First-principles data

Calculations on Mn3RuN (Pm-3m) with r²SCAN yield a net magnetic moment μ of 0.00 μB/atom.
With r²SCAN+rVV10, we obtain for diantimony tritelluride (Sb2Te3) (Pnma) a net magnetic moment μ of 0.00 μB/atom.
Calculations on Pd5Te3 (P2) with r²SCAN+rVV10 yield a net magnetic moment μ of 0.00 μB/atom.
With r²SCAN, we obtain for full-Heusler SnTiFe2 a net magnetic moment μ of 0.00 μB/atom.
With r²SCAN, we obtain for SnMoO7Te (P1) a net magnetic moment μ of 0.00 μB/atom.
With r²SCAN, we obtain for YGa3Ge (Pnma) a net magnetic moment μ of 0.00 μB/atom.
Calculations on HgAg2SiTeS3 (Cm) with r²SCAN+rVV10 yield a net magnetic moment μ of 0.00 μB/atom.
Calculations on Ta2O2N (P-6m2) with r²SCAN (remark: the magnetic order is undecided) yield a net magnetic moment μ of 0.15 μB/atom.
With r²SCAN, we obtain for Pd3B2 (P63/mmc) a net magnetic moment μ of 0.00 μB/atom.
With r²SCAN, we obtain for YPd4Au7 (P-1) a net magnetic moment μ of 0.00 μB/atom.
With r²SCAN, we obtain for CoIr7 (Fm-3m) (remark: the magnetic order is undecided) a net magnetic moment μ of 0.42 μB/atom.
Calculations on AgIO3 (Pbca) with r²SCAN+rVV10 yield a net magnetic moment μ of 0.00 μB/atom.
With r²SCAN, we obtain for Cu2Nb2B (Cmcm) a net magnetic moment μ of 0.00 μB/atom.
Calculations on Zn2MnHf (Pmm2) with r²SCAN yield a net magnetic moment μ of 0.00 μB/atom.
With r²SCAN, we obtain for Mn2TiSiC2 (P63/mmc) a net magnetic moment μ of 0.00 μB/atom.
With r²SCAN+U, we obtain for NiIr2O5 (C2/c) (remark: the magnetic order is undecided) a net magnetic moment μ of 0.24 μB/atom.
Calculations on Au3RuP3 (P21/m) with r²SCAN+rVV10 yield a net magnetic moment μ of 0.00 μB/atom.
Calculations on W3S7 (P2) with r²SCAN+rVV10 yield a net magnetic moment μ of 0.00 μB/atom.
With r²SCAN, we obtain for CoPdGe (P-62m) a net magnetic moment μ of 0.00 μB/atom.
With r²SCAN, we obtain for Mn7W3Nb3 (R3m) a net magnetic moment μ of 0.00 μB/atom.
With r²SCAN, we obtain for Li5N (C2/c) a net magnetic moment μ of 0.00 μB/atom.
With r²SCAN, we obtain for Tc9Ge (Amm2) a net magnetic moment μ of 0.00 μB/atom.
Calculations on MgB2C2 (Pbcn) with r²SCAN+rVV10 yield a net magnetic moment μ of 0.00 μB/atom.
With r²SCAN, we obtain for ZnRu2Ba2Sb4 (P2/m) a net magnetic moment μ of 0.00 μB/atom.